Simulation summary

HSE06 gives N substituting for O, with H added, near the a-SiO2/a-InGaZnO4 interface (3.0 Å into the amorphous InGaZnO4 from interface 1) (remark: one site in one model; the passivant doesn't stay bonded at the defect; not checked against measurements) an EB, positive when bound, relative to interstitial H 6.0 Å deep in amorphous InGaZnO4, EF = E_CBM of amorphous InGaZnO4 of 0.61 eV.